Calculated properties

formula  symmetry  case  theory  remark  result  experimental value
monoclinic titanium molybdenum nickel silicide (Ti₃MoNi₄Si₄)  Pm  -  GGA-PBEsol  -  DOS near EF (about ±0.4 eV) 0.626 states/eV per atom  -
orthorhombic Pb₅STeSe₃  Imm2  -  SevenNet-l3i5 (machine-learned potential)  doubtful: the cell and its end members may not have kept one structure  ΔH_mix relative to Pb₅SSe₄ (Immm) and Pb₅STe₄ (Immm) 8.743 meV/atom  -
rhombohedral bismuth nickel fluoride (BiNiF₆)  R3̄  -  PBEsol+DMFT  -  largest lasting magnetic moment of any d shell in the paramagnetic regime 1.603 μ_B; largest instantaneous d-electron local moment 1.787 μ_B  -
AlYO3  C2/m  -  SevenNet-0 (machine-learned potential)  -  bulk modulus 122 GPa  AlYO3 (GdFeO3-type perovskite, Pnma): bulk modulus = 192 GPa (isothermal, from high-pressure compression)
tetragonal intermetallic AgCu₂Al₂  P4/mbm  -  GGA-PBEsol  without LO-TO splitting  highest Γ-point phonon frequency 342 cm-1  -
triclinic gold germanide (Au₃Ge₂)  P1̄  -  BEEF-vdW  doubtful: it includes the strain energy of another functional's geometry  heat of formation 0.14 eV per atom  -
trigonal CsNaPH  P3m1  -  HSE03  -  calculated widest band gap in the vicinity of the Fermi level 1.712 eV; calculated energy separation between the highest filled and lowest empty states 1.712 eV  -
tetragonal Ge₄SiC  I4̄m2  neutral vacant C site (Va_C), supercell size: 30 atoms, reference: pure elements  HSE  doubtful: it includes the strain energy of another functional's geometry  ΔEf -0.49 eV  -
scheelite-type BaWO4  I41/a  Bi substituting for W, 1 in 4  mBEEF  -  energy of substitution 9.13 eV  -
hexagonal intermetallic BaZnGa  P6₃/mmc  substitutional Cs impurity at the Ba site (Cs_Ba), substitution level 1/8  r²SCAN  -  a-axis lattice constant 4.401 Å; lattice parameter c 10.43 Å; average distance from the dopant site to its 12 nearest neighbors 3.726 Å; change in average atomic volume 1.595 %  -
(101̄0) hexagonal intermetallic YCuIn surface  P6̄2m  12.9-Å-thick slab  GGA-PBEsol  -  surface formation energy 1.50 J m⁻²  -
fergusonite yttrium orthoniobate  C2/c  substitutional Hf impurity at the Nb site (Hf_Nb), substitution level 1/4  r²SCAN  -  cell spin magnetic moment 1 μ_B; largest single-site spin moment (m_max) 0.253 μ_B  -
h-tungstic oxide  P6₃/mcm  neutral vacant O site (Va_O) (next to 1 W), 24-atom cell, O-rich growth conditions  r²SCAN  -  ΔEf 4.84 eV  -
KNaSrCaBr6  R3  -  HSE06+BSE  -  refractive index at 589 nm including excitonic effects 1.872  -
thortveitite (Sc2Si2O7)  C2/m  Zn substituting for Si, 1 in 8  PBEsol+SOC  -  cell spin magnetic moment 2 μ_B; largest single-site spin moment (m_max) 0.542 μ_B; max. abs. orbital moment on a single atom 0.006 μ_B  -
(010) orthorhombic Mo₂Si₃C₅ surface  Imm2  15.3-Å-thick slab  HSE  -  calculated band-gap energy 0.00 eV  -